DFT results

ScRuZn (space group Imma) / r2SCAN meta-GGA / plasma frequency 4.24 eV / rms Fermi velocity 3.94 ×10⁵ m/s / resistivity times mean free path 11.7 ×10⁻¹⁶ Ω m² / lowest plasma frequency 4.13 eV / highest plasma frequency 4.34 eV / resistivity times mean free path along best axis 10.6 ×10⁻¹⁶ Ω m²
AcPuO<sub>5</sub> (space group Immm) / r²SCAN shifted to the HSE06 gap / refractive index at 589 nm (along a) 2.34 / refractive index at 589 nm (along b) 2.24 / refractive index at 589 nm (along c) 2.20
Rb<sub>2</sub>CrVS<sub>4</sub> (space group C2/c) / r²SCAN+rVV10 / nearest neighbours (V–S) 2.21 Å / nearest neighbours (Cr–S) 2.26 Å / nearest neighbours (Rb–S) 3.43 Å
Ti8PdAu3 (space group P4/mmm) / r2SCAN meta-GGA / electrons per atom (filled shells, Ti 3d) 2.9 / band centre from the Fermi level (filled shells, Ti 3d) -1.47 eV / electrons per atom (filled shells, Pd 4d) 9.2 / band centre from the Fermi level (filled shells, Pd 4d) -4.08 eV / electrons per atom (filled shells, Au 5d) 9.6 / band centre from the Fermi level (filled shells, Au 5d) -5.36 eV